Computed values

wurtzite AlN, vacancy–vacancy complex (Va_Al–Va_N), charge +1, spin 1/2, about C1 symmetry, nucleus: Al with 4 N at 1.87 to 1.89 Å, 1.88 Å from the atom with the most spin / hybrid DFT (HSE06) (remark: the isotropic part lacks core polarization) / isotropic ²⁷Al hyperfine coupling a: -25.6 MHz / axial ²⁷Al hyperfine coupling b (A∥ = a + 2b): 1.74 MHz
α-Al2O3, carbon–vacancy complex (C_Al–Va_O), charge 0, spin 1/2, about C1 symmetry, nucleus: Al with 6 O at 1.82 to 2.01 Å, 2.9 Å from the atom with the most spin / DD-PBE0 on HSE06 geometries (remark: this charge is never the stable one; the isotropic part lacks core polarization) / isotropic ²⁷Al hyperfine coupling a: 14.4 MHz / axial ²⁷Al hyperfine coupling b (A∥ = a + 2b): 1.62 MHz